Calculated properties

[r²SCAN+D3(BJ)] C₃H₃IO₂ in Cmce, No. 64, at a pressure of 0.5 GPa: maximum first-shell H–neighbour separation r_max = 1.083 Å, (V − V_0)/V_0 = -4.150 %
[HSE06+D3] C₂₀H₁₆Br₂ in P1̄, No. 2, at a pressure of 4.5 GPa: maximum first-shell H–neighbour separation r_max = 1.082 Å, (V − V_0)/V_0 = -19.52 %
[HSE06+D3] C₇H₃ClN₂O₂ in P1̄, No. 2, under biaxial strain of +0.75% in the (001) plane: maximum first-shell H–neighbour separation r_max = 1.084 Å, strain component in the direction normal to (001) = -0.503 %
[r²SCAN+D3(BJ)] C₃H₅AuClN in P2₁/m, No. 11, at a pressure of 0.5 GPa: maximum first-shell H–neighbour separation r_max = 1.093 Å, (V − V_0)/V_0 = -3.799 %
[r²SCAN+D3(BJ)] C11H7N in P21, +1.5% biaxial strain in the (001) plane: maximum first-shell H–neighbour separation r_max = 1.085 Å
[HSE06+D3] C₁₆H₁₁N₃ in P1̄, No. 2: maximum first-shell H–neighbour separation r_max = 1.084 Å
[HSE06+D3] C3H3N7S3 in P-1, at 1.5 GPa: maximum first-shell H–neighbour separation r_max = 1.091 Å, (V − V_0)/V_0 = -10.62 %
[r²SCAN+D3(BJ)] C₂H₇ClN₄O₅ in P2₁/c, No. 14, at a pressure of 4 GPa: maximum first-shell H–neighbour separation r_max = 1.024 Å, (V − V_0)/V_0 = -12.13 %
[r²SCAN+D3(BJ)] C₆H₁₂N₂S₄ in P1̄, No. 2, at a pressure of 2 GPa: maximum first-shell H–neighbour separation r_max = 1.090 Å, (V − V_0)/V_0 = -8.707 %
[r²SCAN+D3(BJ)] C₁₀H₁₀Cl₂HgN₆O₂ in P1̄, No. 2, at a pressure of 3 GPa: maximum first-shell H–neighbour separation r_max = 1.082 Å, (V − V_0)/V_0 = -12.17 %
[r²SCAN+D3(BJ)] C18H16S2 in P21/c, at 4.5 GPa: maximum first-shell H–neighbour separation r_max = 1.096 Å, (V − V_0)/V_0 = -17.27 %
[r²SCAN+D3(BJ)] C₂H₅Cl in P2₁/c, No. 14, at a pressure of 2 GPa: maximum first-shell H–neighbour separation r_max = 1.089 Å, (V − V_0)/V_0 = -13.58 %
[r²SCAN+D3(BJ)] C₁₂H₁₄Ru in P2₁2₁2₁, No. 19, at a pressure of 3 GPa: maximum first-shell H–neighbour separation r_max = 1.098 Å, (V − V_0)/V_0 = -12.92 %
[r²SCAN+D3(BJ)] C₈H₆N₂O₂Te₄ in P1̄, No. 2, at a pressure of 2 GPa: maximum first-shell H–neighbour separation r_max = 1.091 Å, (V − V_0)/V_0 = -12.42 %
[r²SCAN+D3(BJ)] C₃₀H₁₀F₆N₂O₄S₂ in P2₁/c, No. 14, at a pressure of 4 GPa: maximum first-shell H–neighbour separation r_max = 1.080 Å, (V − V_0)/V_0 = -14.42 %
[r²SCAN+D3(BJ)] C₁₀H₈N₂S in P1̄, No. 2, at a pressure of 1.5 GPa: maximum first-shell H–neighbour separation r_max = 1.087 Å, (V − V_0)/V_0 = -8.737 %
[r²SCAN+D3(BJ)] C₂₄H₂₈N₂O₄ in C2/c, No. 15, at a pressure of 3 GPa: maximum first-shell H–neighbour separation r_max = 1.090 Å, (V − V_0)/V_0 = -13.87 %
[HSE06+D3] C₁₈H₄F₄N₄S₄ in P1̄, No. 2, at a pressure of 4.5 GPa: maximum first-shell H–neighbour separation r_max = 1.079 Å, (V − V_0)/V_0 = -18.11 %
[r²SCAN+D3(BJ)] C₆H₈As₂ in P2₁/c, No. 14, at a pressure of 2 GPa: maximum first-shell H–neighbour separation r_max = 1.092 Å, (V − V_0)/V_0 = -11.36 %
[HSE06+D3] C12H12Br2Cl2CuN2 in P-1, +1.5% biaxial strain in the (001) plane: maximum first-shell H–neighbour separation r_max = 1.093 Å
[HSE06+D3] C₄H₂N₄S₄ in C2/c, No. 15, at a pressure of 3 GPa: maximum first-shell H–neighbour separation r_max = 1.082 Å, (V − V_0)/V_0 = -16.15 %
[DFT-r2SCAN] F₆GaH₆InN₂ in Cm, No. 8, under biaxial strain of -2% in the (001) plane: maximum first-shell H–neighbour separation r_max = 1.026 Å, strain component in the direction normal to (001) = 1.700 %
[r²SCAN+D3(BJ)] C₈H₇BrO₂Ru in P1̄, No. 2, at a pressure of 2 GPa: maximum first-shell H–neighbour separation r_max = 1.091 Å, (V − V_0)/V_0 = -12.13 %
[HSE06+D3] C₁₀H₁₄O₄Pt in P1̄, No. 2, at a pressure of 1.5 GPa: maximum first-shell H–neighbour separation r_max = 1.092 Å, (V − V_0)/V_0 = -8.887 %